{"formula": "diffusion of the Mo vacancy along the coincidence interface of tetragonal MoSi2(110) with N-terminated wurtzite AlN(000-1)", "case": "4:9 coincidence cell, rotation angle 0.1°, AlN strained by -2.8% and -3.1%", "xc": "r2SCAN", "remark": "this method missed its lab check; an idealized interface", "segregation energy of the defect from the MoSi2 lattice interior (negative = trapped at the boundary) [eV]": -2.63}
{"formula": "diffusion of the Si vacancy along the coincidence interface of tetragonal MoSi2(110) with Ru(0001)", "case": "7:19 surface cells in registry, relative rotation 4.2°, ruthenium strained by 1.6% and 1.3%", "xc": "PBEsol", "remark": "the same calculation in r2SCAN missed its lab check; an idealized interface", "segregation energy of the defect from the MoSi2 lattice interior (negative = trapped at the boundary) [eV]": -1.16}